DFT results

When Ag3 Ni3 Sn2 (Pmm2, orthorhombic) is calculated with HISS, the electronic DOS in a window of about ±0.4 eV centered on the Fermi energy is 0.354 states/eV per atom.